- PtGe2 (space group P-1): EV93 average DOS within approximately ±0.4 eV of the Fermi level 0.409 states/eV per atom
- molybdenum diarsenide (MoAs<sub>2</sub>) (space group C2/m, no. 12), Si<sub>Mo</sub> defect, 1 in every 12 substituted: DFT (PBEsol) average DOS within approximately ±0.4 eV of the Fermi level 0.429 states/eV per atom
- Mg<sub>2</sub>CuPt<sub>11</sub>Ga<sub>2</sub> (space group I4mm, no. 107), middle impurity pair: r2SCAN meta-GGA average DOS within approximately ±0.4 eV of the Fermi level 0.620 states/eV per atom, pairwise interaction energy ΔE<sub>int</sub> (positive = repulsive) -0.473 eV
- La<sub>2</sub>BiO<sub>2</sub> (space group I4/mmm, no. 139): AM05 average DOS within approximately ±0.4 eV of the Fermi level 0.162 states/eV per atom